DFT results

Within optB88-vdW, MgTiRu2 [P4/mmm, #123] is found to have a theoretical band gap of 0.00 eV.

Sc2ZnCdSn2 [Amm2] was studied in rev-vdW-DF2, where its density of states within about 0.4 eV of the Fermi level equals 0.455 states/eV per atom.

Cu2IrMg [P4/mmm] was studied in GGA-PBEsol, where its bulk modulus equals 164 GPa.

Within DFT-LDA, Cu2Al2S3Te [C2, #5] is found to have a hole mass (harmonic mean over directions) of 0.421 m_e, a shear modulus (Hill average) of 32.73 GPa, a Young's modulus (Hill average) of 87.18 GPa, a Poisson's ratio (Hill average) of 0.332 and a longitudinal speed of sound in a polycrystal of 5.506 km/s.

MgTiZn6 [P4/mmm, #123] was studied in GGA-PBEsol, where its resistivity at 300 K equals 22.9 μΩ cm.

Within r2SCAN meta-GGA, WMoRu5Cu [Amm2, #38] is found to have an electron-phonon coupling constant λ of 0.380 and an electrons' mean free path at 300 K of 5.309 nm.

BaAg2GaSn [Imm2, #44] was studied in r2SCAN+SOC, where its density of states within about 0.2 eV of the Fermi level equals 0.403 states/eV per atom.

Within LAK, CdAl2 [Fm-3m, #225] (remark: doubtful: it includes the strain energy of another functional's geometry) is found to have a formation energy of 0.40 eV per atom.

Within MS-B86bl, ZrTi2AlB [P4/mmm, #123] is found to have a density of states within about 0.2 eV of the Fermi level of 0.600 states/eV per atom.

Within PET-OMat-S (machine-learned potential), Cu2InAlS4 [I-42m, #121] is found to have a formation energy of -0.65 eV per atom.

Within PET-OMAD-S (machine-learned potential), In3BP2Sb2 [Cm, #8] is found to have a formation energy of 0.14 eV per atom.

Within HSE06 hybrid DFT, TiSnO4 [I-4m2] is found to have a volume of 12.5 Å³ per atom.

Within LDA+SOC, VRh [Pm-3m] is found to have a density of states within about 0.2 eV of the Fermi level of 1.780 states/eV per atom, a largest spin moment on one atom of 1.113 μB and a largest orbital moment on one atom, in size of 0.004 μB.

Cs2RbAsF6 [Fm-3m] (+0.8% uniaxial strain along [110]) was studied in GGA-PBEsol, where its theoretical smallest direct gap equals 4.486 eV.

Within r2SCAN+rVV10, FrMnCl3 [P6_3/mmc, #194] (remark: not the ground state) is found to have a theoretical band gap of 2.35 eV.

GaAlAsSb [Pmm2, #25] ((001) in-plane biaxial strain of -0.8%) was studied in HSE06 hybrid DFT, where its theoretical band gap equals 0.82 eV.

SrMgZn2 [R-3m] was studied in r2SCAN meta-GGA, where its density equals 3.971 g/cm³, its mean distance to the nearest neighbour equals 2.831 Å, its lattice constant a equals 4.598 Å, its lattice constant c equals 16.63 Å and its mean distance from the Zn site to its 7 nearest neighbours equals 2.824 Å.

Within GGA-PBEsol, K3RbSr4Bi4 [I4mm] is found to have a theoretical band gap of 0.67 eV.

BVO4 [I4_1/amd, #141] was studied in PET-MAD-S 1.6 (machine-learned potential), where its shear modulus (Hill average) equals 157.9 GPa, its Young's modulus (Hill average) equals 393.5 GPa, its elastic constant C11 equals 450.6 GPa, its elastic constant C12 equals 75.18 GPa, its elastic constant C13 equals 186.4 GPa and its elastic constant C33 equals 589.2 GPa.

Al5NP4 [R3m, #160] was studied in GGA-PBEsol, where its volume equals 18.3 Å³ per atom.

Within GGA-PBEsol, Ti6Mn4FeRu [I4/mmm, #139] is found to have a net magnetic moment of 0.17 μB per atom.

Within GGA-PBEsol, MnAgAu2S4 [I-42m, #121] (remark: doubtful: the cell and its end members may not have kept one structure) is found to have an energy of mixing from MnAg3S4 and MnAu3S4 in the I-42m structure of -4.523 meV/atom.

CdHgZn4S4Se2 [Cm, #8] was studied in DFT-LDA (remark: doubtful: it includes the strain energy of another functional's geometry), where its energy of mixing from HgZn2S2Se and CdZn2S2Se in the Imm2 structure equals -0.211 meV/atom.

Li2PbGeS4 [I-42m] (+1.2% uniaxial strain along [001]) was studied in GGA-PBEsol, where its volume equals 20.4 Å³ per atom.